crystal	space group	case	theory	remark	result	experimental value
zinc-blende CdS	F-43m	-	GGA-PBEsol	-	Poisson's ratio (Hill average) 0.369; longitudinal speed of sound in a polycrystal 4.203 km/s; transverse speed of sound in a polycrystal 1.914 km/s; elastic Debye temperature 220.7 K	CdS (hexagonal, P63mc): Poisson's ratio 0.38 (polycrystal, 293 K); CdS (wurtzite, P63mc): longitudinal speed of sound 4.24 km/s, transverse speed of sound 1.84 km/s, Debye temperature 215 K (calorimetric, low-temperature limit)
monoclinic SnSi3CGe3	Cm	+1% isotropic strain within the (100) plane	GGA-PBEsol	-	lattice constant a 12.52 Å; lattice constant b 3.873 Å; lattice constant c 6.701 Å; density 4.491 g/cm³; mean distance to the nearest neighbour 2.196 Å; shortest distance from Sn to its first shell of neighbours 2.311 Å	-
RbBe2BO3F2	R32	-	GGA-PBEsol	-	static dielectric constant 5.2	-
tetragonal AlSc3N4	P4/mmm	+2.4% strain along the [110] axis, no transverse cell relaxation	GGA-PBEsol	-	energy relative to the unstrained cell 6.920 meV/atom; uniaxial stress, positive in tension 8.638 GPa	-
cubic FeSr2I6	Fm-3m	-	GGA-PBE	-	calculated band gap 0.61 eV	-
VSnS4	P3m1	on the lattice of VSnSe4	PBE+D3(BJ)	-	mean distance to the nearest neighbour 2.515 Å; mean distance from the S site to its 3 nearest neighbours 2.516 Å	-
tetragonal AlRuLa2O6	I4/m	-	r²SCAN	-	density of states within about 0.2 eV of the Fermi level 0.369 states/eV per atom; spin polarisation near the Fermi level -99.82 %; largest spin moment on one atom 0.584 μB	-
w-BN	-	under uniaxial strain of -1.2% in the [1-100] direction	GGA-PBE	-	lowest optical phonon at the zone centre (negative if imaginary) 471.6 cm⁻¹; mean electronic relative permittivity 4.617; long-wavelength refractive index (mean over directions) 2.149	unstrained BN (phase not stated): electronic permittivity 4.5 (optical dielectric constant); unstrained BN (zincblende, F-43m): refractive index 2.1
tetragonal Al2Cu3Ni3	P-4m2	-	GGA-PBEsol	without LO-TO splitting	highest zone-center phonon frequency 330 cm⁻¹	-
CoZnO2	Cm	-	GGA-PBEsol	-	lattice constant a 5.484 Å; lattice constant b 3.190 Å; lattice constant c 5.245 Å; density 5.657 g/cm³; mean distance to the nearest neighbour 1.930 Å; β of the conventional cell 90.03 °	-
monoclinic Ti3HfSi4	Pm	-1% isotropic strain within the (001) plane	optB86b-vdW	-	density of states within about 0.2 eV of the Fermi level 0.301 states/eV per atom	-
trigonal Bi2Mg2Ca	P-3m1	under uniaxial strain of -1.5% in the [0001] direction	r²SCAN+D3(BJ)	-	calculated smallest direct gap 1.105 eV	-
α-BeI2	-	+1.6% strain along the [001] axis, no transverse cell relaxation	r²SCAN	doubtful: a control may not isolate what it is meant to, or may not be quite as described	calculated band gap 4.22 eV	-
trigonal W4S7Se	P3m1	-	GLLB-SC	-	hole mass (harmonic mean over directions) 0.847 m_e	-
rhombohedral Sr2NCl	R-3m	-	DFT-LDA	-	calculated smallest direct gap 1.804 eV	-
PtSn4-type Sn4Ir	-	+0.75% isotropic strain within the (001) plane	r²SCAN+SOC	-	density of states within about 0.2 eV of the Fermi level 0.365 states/eV per atom	-
MgZn2Te3	Pmm2	-	SevenNet-0 (machine-learned potential)	-	volume 31.1 Å³ per atom	-
rhombohedral Mo3Nb	R-3m	-	GGA-PBEsol	-	calculated band gap 0.00 eV	-
monoclinic Ni4PtCoFe4	Pm	+1.5% isotropic strain within the (001) plane	MACE-MPA-0 (machine-learned potential)	-	volume 12.2 Å³ per atom	-
trigonal Mo2Ti2SeTe7	P3m1	-2.4% equibiaxial strain in (0001), other strain components zero	rev-vdW-DF2	-	density of states within about 0.4 eV of the Fermi level 0.528 states/eV per atom; energy relative to the unstrained cell 12.84 meV/atom; mean in-plane stress, positive in tension -3.279 GPa	-
L12 Pt3Ni	Pm-3m	-	r²SCAN	-	volume 14.3 Å³ per atom	-
rhombohedral Mn5Sr4BaO15	R-3m	-	r²SCAN	-	largest spin moment on one atom 2.920 μB	-
rhombohedral InScO3	R3c	-	TPSS	-	mean electron effective mass 0.38 electron masses	-
γ′-Fe4C	Pm-3m	-	GGA-PBE	-	lattice constant a 3.781 Å; density 7.232 g/cm³; mean distance to the nearest neighbour 2.047 Å; shortest distance from C to its first shell of neighbours 1.890 Å; longest distance from C to its first shell of neighbours 1.890 Å	-